Calculated properties

| compound | system | method | remark | energy above the lowest structure found for this film [meV per cation] |
|---|---|---|---|---|
| freestanding (011)-oriented HfO₂ thin film 8 cation layers thick, cut from the ferroelectric orthorhombic Pca2_1 phase | polar axis along c, 1 NH₃ adsorbed on each surface per 37 Å² cell | r²SCAN+rVV10 | not checked against measurements; includes the effect of the field from its faces' net charge; it may have no barrier to the lower form; only metastable | 56 |